First-principles data

According to HSE06 on r²SCAN geometries, an In atom (neighbours O at 2.08, 2.08, 2.17, 2.21, 2.22 and 2.48 Å; nearest metal Ga at 3.02 Å; 3.45 Å from the defect) at an O vacancy holding one H (charge 0; as H on metal; the missing O was bonded to 2 In and 1 Ga; nearest metals Ga at 2.0 Å, In at 2.3 Å, In at 2.9 Å, Ga at 3.0 Å and In at 3.5 Å) in amorphous InGaZnO4 of low density (5.24 g/cm³) (remark: a learned potential made the glass; it may ionize in a larger cell; this form is never the stable one in HSE06) has a s-projected atomic spin population (PAW sphere) of 0.007 electrons, a p component of the local spin magnetization in the PAW sphere of 0.002 electrons and a local d spin magnetization in the PAW sphere of 0.000 electrons.
According to HSE06 on r²SCAN geometries, a Ga atom (neighbours O at 1.78, 1.85, 1.89 and 1.89 Å; nearest metal In at 3.09 Å; 2.41 Å from the defect) at an O vacancy (charge +1; the missing O was bonded to 1 In and 2 Ga; nearest metals In at 1.4 Å, Ga at 2.0 Å, Ga at 2.4 Å, In at 3.3 Å and Zn at 3.5 Å) in amorphous In-Ga-Zn oxide (In:Ga:Zn = 2:3:1) (remark: a learned potential made the glass; this form is never the stable one in HSE06) has a s-projected atomic spin population (PAW sphere) of -0.001 electrons, a p component of the local spin magnetization in the PAW sphere of -0.002 electrons and a local d spin magnetization in the PAW sphere of 0.000 electrons.
At the DFT (r2SCAN) level, an O atom (neighbours Ga at 1.82 Å (which has 3 O), Ga at 1.91 Å (5 O), Zn at 1.97 Å (5 O); 2.67 Å from the defect) at an O vacancy with one H 2.5 Å away (charge 0; as H on metal; the missing O was bonded to 2 Ga and 1 Zn; the metals nearest to the vacant site are Ga at 1.7 Å, Ga at 1.8 Å, Zn at 2.4 Å, Ga at 2.9 Å and Ga at 3.1 Å) in amorphous ternary oxide containing gallium and zinc in a mole ratio of 5 to 1 (remark: a learned potential made the glass; this form is never the stable one in HSE06) shows a s-projected atomic spin population (PAW sphere) of 0.003 electrons and a p component of the local spin magnetization in the PAW sphere of 0.062 electrons.